First-principles data

Crystal	Case	Theory	Remark	Result
formation of Ru(CH<sub>3</sub>C(O)CHC(CH<sub>2</sub>)O)(acac)2* + H* from Ru(acac)3* on Ru(10-15)	acac: acetylacetonate	rev-vdW-DF2	this method missed its lab check	activation barrier relative to the adsorbed reactant 0.45 eV; transition-state energy relative to the gas-phase reactant -5.15 eV
bond-breaking step that turns adsorbed SiH<sub>2</sub>CH<sub>3</sub> into adsorbed SiHCH<sub>3</sub> plus hydrogen adatom on Co/Si-terminated CoSi<sub>2</sub>(110)	-	optB88-vdW//rev-vdW-DF2	the same calculation in rev-vdW-DF2 missed its lab check	activation barrier relative to the adsorbed reactant 0.18 eV
elementary step CH<sub>3</sub>CH<sub>2</sub>OH* + * → CH<sub>3</sub>CHOH* + H* on Rh(111)	-	r2SCAN+rVV10//rev-vdW-DF2	the same calculation in rev-vdW-DF2 missed its lab check; the slab's lower magnetic state isn't used	activation barrier relative to the adsorbed reactant 0.71 eV; transition-state energy relative to the gas-phase reactant -0.24 eV
reaction Ni(tmeda)* → Ni(CH3N(CH3)CH2CHN(CH3)CH3)* + H* on Ni(111)	tmeda: tetramethylethylenediamine	RPBE//rev-vdW-DF2	the barrier may be too low, as DFT didn't follow the whole path	activation barrier relative to the adsorbed reactant 1.35 eV
reaction MoCp2* → Mo(Cp)* + (Cp)* on Mo(321)	-	rev-vdW-DF2	this method missed its lab check; the barrier may be too low, as DFT didn't follow the whole path	activation barrier relative to the adsorbed reactant 0.27 eV
*SiH<sub>3</sub>SiH<sub>2</sub>SiH<sub>2</sub> → *SiH<sub>2</sub>SiH<sub>2</sub> + *SiH<sub>3</sub> on the Si-terminated (111) facet of C54-TiSi<sub>2</sub>	-	rev-vdW-DF2	this method missed its lab check	activation barrier relative to the adsorbed reactant 0.35 eV
elementary step C<sub>2</sub>H<sub>4</sub>* + * → CH<sub>2</sub>CH* + H* on Co(0001)	-	r2SCAN+rVV10//rev-vdW-DF2	the same calculation in rev-vdW-DF2 missed its lab check	activation barrier relative to the adsorbed reactant 0.65 eV; transition-state energy relative to the gas-phase reactant -0.68 eV
reaction Ni(Me-amd)* → Ni(CH3NC(CH3)NCH2)* + H* on Ni/Si-terminated NiSi(111)	Me-amd: N,N'-dimethylacetamidinate	r2SCAN+rVV10//rev-vdW-DF2	the same calculation in rev-vdW-DF2 missed its lab check; the barrier may be too low, as DFT didn't follow the whole path	activation barrier relative to the adsorbed reactant 1.31 eV
BO* → B* + O* on Al/Sc-terminated Al<sub>3</sub>Sc(111)	-	r2SCAN+rVV10//rev-vdW-DF2	the same calculation in rev-vdW-DF2 missed its lab check; the saddle has no imaginary mode on a rigid slab; the surface itself rearranges	activation barrier relative to the adsorbed reactant 0.55 eV
reaction Al(Cp)* → Al* + (Cp)* on Al/Ni-terminated NiAl(110)	-	optB88-vdW//rev-vdW-DF2	the same calculation in rev-vdW-DF2 missed its lab check	activation barrier relative to the adsorbed reactant 1.68 eV; transition-state energy relative to the gas-phase reactant -0.61 eV
elementary step CH<sub>2</sub>CH* → C<sub>2</sub>H<sub>2</sub>* + H* on the Ni-terminated (100) surface of δ-Ni<sub>2</sub>Si (axes b < a < c)	-	r2SCAN+rVV10//rev-vdW-DF2	the same calculation in rev-vdW-DF2 missed its lab check	activation barrier relative to the adsorbed reactant 1.00 eV
Al(C<sub>2</sub>H<sub>5</sub>)<sub>2</sub>I* dissociation into Al(C<sub>2</sub>H<sub>5</sub>)I* and C<sub>2</sub>H<sub>5</sub>* on the Al-terminated θ-CuAl<sub>2</sub>(001) surface	-	RPBE//rev-vdW-DF2	-	activation barrier relative to the adsorbed reactant 0.45 eV; transition-state energy relative to the gas-phase reactant -0.10 eV
the reaction Al(N(CH3)2)F* → Al(N(CH3)2)* + F* on Al-terminated Al3Ta(110)	-	rev-vdW-DF2	this method missed its lab check	activation barrier relative to the adsorbed reactant 0.87 eV
rearrangement of surface-bound C6 from its cyclic to its open-chain isomer on the Ir (111) facet	chain-C6: a chain of bare carbon atoms, ring-C6: a ring of bare carbon atoms	optB88-vdW//rev-vdW-DF2	the same calculation in rev-vdW-DF2 missed its lab check	activation barrier relative to the adsorbed reactant 1.42 eV
elementary step CF<sub>2</sub>* + * → CF* + F* on Cu(111)	-	RPBE//rev-vdW-DF2	-	activation barrier relative to the adsorbed reactant 0.80 eV
reaction CH<sub>2</sub>CH* → CH<sub>2</sub>* + CH* on Si-terminated IrSi(011) (axes b < a < c)	-	RPBE//rev-vdW-DF2	-	activation barrier relative to the adsorbed reactant 1.63 eV
reaction CH2NCH* → CH2N* + CH* on Mo/Si-terminated tetragonal MoSi2(110)	-	RPBE//rev-vdW-DF2	-	activation barrier relative to the adsorbed reactant 0.91 eV
the reaction cyclo[C(CH2CH3)(SiH3)CHCHCHCH]* → (EtCp)* + SiH3* on Ru/Si-terminated CsCl-type RuSi(110)	-	rev-vdW-DF2	this method missed its lab check; it probably has a faster way to split	activation barrier relative to the adsorbed reactant 1.17 eV; transition-state energy relative to the gas-phase reactant -1.32 eV
reaction Ta(NH2)Cp(CO)* → Ta(NH2)(Cp)* + CO* on N-terminated ε-TaN(10-11)	-	RPBE//rev-vdW-DF2	-	activation barrier relative to the adsorbed reactant 1.59 eV
reaction Mo((CH3)3CN)2(HN(CH3)2)(N(CH3)2)N* → Mo((CH3)3CN)2(N(CH3)2)N* + HN(CH3)2* on Mo/N-terminated β-Mo2N(001)	-	optB88-vdW//rev-vdW-DF2	the same calculation in rev-vdW-DF2 missed its lab check; only an estimate, as no saddle converged; the top lies below the separated reactants or products	activation barrier relative to the adsorbed reactant -0.06 eV
reaction Al(CH3)(Cp)* → Al(Cp)* + CH3* on Al/Co-terminated CoAl(110)	-	RPBE//rev-vdW-DF2	-	activation barrier relative to the adsorbed reactant 1.37 eV
bond scission of adsorbed CHCHCCHCH that gives CHCHC* and C<sub>2</sub>H<sub>2</sub>* on the Si-terminated (111) surface of NiSi<sub>2</sub>	-	r2SCAN+rVV10//rev-vdW-DF2	the same calculation in rev-vdW-DF2 missed its lab check	activation barrier relative to the adsorbed reactant 2.00 eV
the reaction SiH3I* → SiH2I* + H* on Co/Si-terminated CoSi(100)	-	optB88-vdW//rev-vdW-DF2	the same calculation in rev-vdW-DF2 missed its lab check; it probably has a faster way to split	activation barrier relative to the adsorbed reactant 0.33 eV; transition-state energy relative to the gas-phase reactant -1.63 eV